Q: What does r2SCAN give for a CoMo$_{5}$Ta$_{6}$(0 0 1) slab in Immm, #71 (20.2 Å thick)?
A: The electron work function is 4.72 eV.

Task: estimate the GAM result for chromium substituting for germanium (CrGe) in La$_{2}$MgGeO$_{6}$ in R-3, #148 (site fraction 1/4).
Answer: substitutional energy 0.36 eV

Task: estimate the r2SCAN result for Sn$_{2}$Al$_{3}$RhLa$_{3}$ in P-62m, #189.
Answer: electronic density of states near the Fermi level (within about 0.2 eV) 0.371 states/eV per atom

Q: What does BEEF-vdW give for Al$_{2}$CuZr in C2/m, #12?
A: The electronic density of states near the Fermi level (within about 0.4 eV) is 0.331 states/eV per atom.

Q: What does vdW-DF2 give for Sr substituting for Ca (8-fold site) in Ca4MgAg5 in P4/mmm (1 in 16)?
A: The electronic density of states near the Fermi level (within about 0.4 eV) is 0.578 states/eV per atom.

Task: estimate the GFN1-xTB (tight binding) result for Nb$_{3}$S$_{4}$ in P-3m1, #164.
Answer: electronic density of states near the Fermi level (within about 0.4 eV) 1.092 states/eV per atom

Q: What does PBEsol give for a Sn$_{6}$V$_{6}$La(10-11) slab in P6/mmm, #191 (4.2 Å thick)?
A: The mean nearest-neighbour (NN) spacing is 2.556 angstrom, the separation of the film's two opposite outermost atomic planes is 3.353 angstrom and the shortest interatomic distance d$_{min}$ is 2.261 angstrom.

Task: estimate the MACE-MPA-0 (machine-learned potential) result for Al$_{4}$Cu$_{2}$Fe in I4/mmm, #139.
Answer: elastic tensor component C$_{44}$ 82.12 GPa and ν$_{H}$ 0.277